Formula & Space group & Case & Functional & Remark & Result & experimental value \\
\hline
P$_2$Ru$_2$Y(100) slab & I4/mmm, No. 139 & 8.0 Å film & GGA-PBEsol & - & electron work function 4.3 eV & - \\
α-zirconium(10$\bar{1}$1) slab & - & 4.9 Å film & GGA-PBE & doubtful: the cells may differ in a second way, such as a distortion that only some of them made, so their differences needn't come from the stated change & surface energy γ 1.4 J m-2 & Zr (α (hcp), P63/mmc): mean surface energy 1.9 J/m² \\
HgSSeZn & P3m1, No. 156 & neutral Hg vacancy (next to 3 S and 1 Se), 32-atom cell & GGA-PBEsol & - & average outward relaxation of the first-neighbor shell around the defect -0.241 angstrom; greatest distance moved by any host atom 0.272 angstrom & - \\
gallium phosphide (GaP) & - & (11$\bar{2}$0)-oriented film, about 8 Å thick, with As for the outermost P & GGA-PBE & - & mean NN distance 2.382 angstrom; vertical distance between the top and bottom atoms 6.508 angstrom; distance from a substituted site to the nearest host atom in the film 2.423 angstrom & - \\